Computed values

Task: estimate the r2SCAN+rVV10 result for the (0001) surface of Fe3As (P63/mmc) (8.4 Å film).
Answer: WF 4.51 eV

Q: What does MVS give for In<sub>5</sub>Sn<sub>2</sub> (C2/m)?
A: The density of electronic states g(E) within roughly 0.4 eV on either side of the Fermi level is 0.485 states/eV per atom.

Q: What does LDA give for InRhRuTi (F-43m) (remark: doubtful: it includes the strain energy of another functional's geometry)?
A: The ΔE<sub>f</sub> is -0.56 eV atom⁻¹.

Task: estimate the r2SCAN result for a neutral N vacancy (next to 2 Ca, 3 Y and 1 Zr) in CaY3Zr2N6 (C2/m) (36-atom cell).
Answer: density of electronic states g(E) within roughly 0.4 eV on either side of the Fermi level 0.196 states/eV per atom

Q: What does r2SCAN give for Sc2Se (I4/mmm)?
A: The V/N is 19.4 Å³ per atom.

Q: What does SevenNet-0 (machine-learned potential) give for CuLiO<sub>2</sub>Sr (P-4m2)?
A: The V/N is 14.6 Å³ per atom.

Task: estimate the r2SCAN+SOC result for the Mo<sub>4</sub>NbW<sub>2</sub> (110) surface (Fmmm) (d<sub>slab</sub> = 5.1 Å).
Answer: WF 4.13 eV

Q: What does r2SCAN+rVV10 give for the (110) surface of Pb3SeTe2 (P4/nmm) (9.6 Å film)?
A: The E<sub>vac</sub> − E<sub>VBM</sub> is 4.65 eV.

Task: estimate the r2SCAN result for the AuZr<sub>8</sub> (100) surface (I4/mmm) (d<sub>slab</sub> = 14.3 Å).
Answer: surface energy per unit area 1.81 J m⁻²

Q: What does BEEF-vdW give for AlCu<sub>8</sub>InLa<sub>2</sub> (Immm)?
A: The density of electronic states g(E) within roughly 0.4 eV on either side of the Fermi level is 0.531 states/eV per atom.

Task: estimate the GW (G₀W₀@r2SCAN) result for the Bi<sub>Cd</sub> defect (site 1 of 2) in Cd<sub>3</sub>MgTe<sub>4</sub> (Amm2) (8.33% Bi doping).
Answer: calculated largest E<sub>g</sub> near the Fermi energy 0.975 eV and calculated energy of the lowest unoccupied state relative to the highest occupied state 0.598 eV

Task: estimate the SevenNet-0 (machine-learned potential) result for the Te<sub>In</sub>[0] defect (site 2 of 7) in GaIn<sub>7</sub>Se<sub>5</sub>Te<sub>3</sub> (P3m1) (supercell size: 48 atoms, reference: pure elements) (remark: doubtful: it includes the strain energy of another functional's geometry).
Answer: defect formation enthalpy ΔH<sub>f</sub> 1.11 eV